{"formula": "the reaction WOCl4(g) + 2 H2O(g) → W(s) + 3/2 O2(g) + 4 HCl(g)", "xc": "ωB97M-V with measured sublimation enthalpies", "remark": "this method missed its lab check", "reaction enthalpy at 298 K [eV]": 7.53}
{"formula": "reaction Ni(dmap)2(g) + 2 SiH4(g) → NiSi2(s) + Hdmap(g) + CH3N(CH3)CH2C(CH3)O(g) + 4 H2(g)", "case": "Hdmap: 1-dimethylamino-2-propanol, dmap: 1-dimethylamino-2-propoxide", "xc": "CCSD(T) with measured sublimation enthalpies and rev-vdW-DF2's formation energy of the solid", "reaction enthalpy at 298 K [eV]": -0.94}
{"formula": "gas-to-solid reaction forming one ScSi(s) from ScBr3(g) and 5/6 Si3H8(g), with 3/2 SiBr2(g) and 10/3 H2(g) as by-products", "xc": "CCSD(T) with measured sublimation enthalpies and rev-vdW-DF2's formation energy of the solid", "reaction enthalpy at 298 K [eV]": 2.12}
{"formula": "reaction Ni(Me-amd)2(g) + 4 HCOOH(g) → Ni(s) + 4 HCN(g) + 8 CO(g) + 11 H2(g)", "case": "Me-amd: N,N'-dimethylacetamidinate", "xc": "ωB97M(2) with measured sublimation enthalpies", "remark": "the same calculation in ωB97M-V missed its lab check", "reaction enthalpy at 298 K [eV]": 11.47}
{"formula": "Pt(CH2CHCH2)2(g) + 6 (CH3)2NNH2(g) → Pt(s) + 6 CH3NCH2(g) + 6 HCN(g) + 11 H2(g)", "xc": "ωB97M(2) with measured sublimation enthalpies", "remark": "the same calculation in ωB97M-V missed its lab check", "reaction enthalpy at 298 K [eV]": 6.50}
{"formula": "reaction MoCp2Cl2(g) + 2 SiH(CH3)3(g) → Mo(s) + 2 SiCl(CH3)3(g) + 2 CpH(g)", "xc": "CCSD(T) with measured sublimation enthalpies", "reaction enthalpy at 298 K [eV]": -1.28}
{"formula": "reaction Rh(hfac)(CO)2(g) + 5/2 H2(g) + 5 O2(g) → Rh(s) + 7 CO2(g) + 6 HF(g)", "case": "hfac: hexafluoroacetylacetonate", "xc": "CCSD(T) with measured sublimation enthalpies", "reaction enthalpy at 298 K [eV]": -25.99}
{"formula": "the reaction Co(iPr-amd)2(g) + 4 SiH3Cl(g) → CoSi2(s) + 2 CH3CH(CH3)NCCH2(g) + 2 SiCl2(g) + 2 CH3CN(g) + C2H4(g) + 9 H2(g)", "case": "iPr-amd: N,N'-diisopropylacetamidinate", "xc": "ωB97M(2) with measured sublimation enthalpies and rev-vdW-DF2's formation energy of the solid", "remark": "the same calculation in ωB97M-V missed its lab check", "reaction enthalpy at 298 K [eV]": 7.31}